Calculated properties

Q: What does GLLB-SC give for Ga1 In2 P3 (space group P3m1, No. 156) (under biaxial strain of +1.5% in the (0001) plane, other dimensions fixed)?
A: The hole effective mass mh* harmonically averaged over directions is 0.194 m0.

Q: What does revTPSS give for Hg2 O3 Te1 (space group Pma2, No. 28)?
A: The hole effective mass mh* harmonically averaged over directions is 0.758 m0.